DFT results

r²SCAN gives Pb₁₂Ti₁₁TcO₃₆ (space group P4mm) a volumetric mass density of 7.90 g/cm3, an energy relative to the most stable decomposition products of 8 meV atom⁻¹ and a cohesive energy of 5.68 eV per atom.
r2SCAN+rVV10 gives KIn₃Te₅ (space group P2₁3) a cell volume per atom of 36 Å³ per atom.
r2SCAN+rVV10 gives ZrBS (space group Cmcm) a volumetric mass density of 5.16 g/cm3, an energy relative to the most stable decomposition products of 286 meV atom⁻¹, a cohesive energy of 6.27 eV per atom and a D(EF) of 0.26 per eV per atom.
r2SCAN+rVV10 predicts that KNaIr₄Zn₂Si₄ (space group Pmma) has a volumetric mass density of 8.22 g/cm3, an energy relative to the most stable decomposition products of 84 meV atom⁻¹, a cohesive energy of 5.04 eV per atom and a D(EF) of 0.30 per eV per atom.
r2SCAN, without spin-orbit coupling, at 300 K gives Tl₄ZrO₄ (space group P1̄) an electron effective mass for density of states calculations of 2.31 m_0 and a hole DOS mass of 2.91 m_0.
r²SCAN gives Li₃Zn₂Be₂Al₃S₁₀(110) surface (space group I4̄2d) a surface energy of 0.6 J/m2.
r²SCAN predicts that Nb₂Mo₂MnBeAlSi (space group Fmmm) has a magnetic moment per atom of 0.0 μB per atom.
r²SCAN predicts that LiY₃Zn₄ (space group Im3̄m) has a modulus of rigidity of 37 GPa and an elastic modulus (E) of 92 GPa.
r²SCAN predicts that CsTh6Ga2Al5Ge2Si9 (space group P-6m2) has a formation energy per atom of -0.5 eV per atom.
r2SCAN+rVV10 predicts that HgCd₂SeS₂(110) surface (space group Cmc2₁) has a VBM depth below vacuum of 6.1 eV.
r²SCAN predicts that CaLaMgSbO₆ (space group Pc) has a cell volume per atom of 12 Å³ per atom.
r²SCAN predicts that Li₃Ti₃Ta₅Co₈Si₈ (space group Amm2) has a modulus of rigidity of 121 GPa and an elastic modulus (E) of 301 GPa.